DFT results

InGaZnO$_{4}$ (amorphous, low density, 5.53 g/cm³), O atom (bonded to 1 In, 1 Ga and 1 Zn; 3.97 Å from the defect) at interstitial H (charge -1; as a hydroxyl; nearest metals Ga at 2.3 Å, Zn at 2.6 Å, In at 2.8 Å, In at 2.8 Å and Zn at 2.9 Å); LAK on r2SCAN geometries (remark: such values missed their lab check; a learned potential made the glass; it may ionize in a larger cell; metals trap two of the electrons, and in HSE06 such forms are almost never as stable as charge +1; includes a lasting rearrangement of the glass); NQCC C_Q for ¹⁷O: 3.57 MHz